When TiO2 in C2/m is calculated with HSE06, the computed band gap is 3.93 eV. Experiment gives TiO2 (anatase, I41/amd) a band gap of 3.23 eV.
We ran HSE06 on Al5Cu2Ru3 in P2/m and found that its computed band gap is 0.00 eV.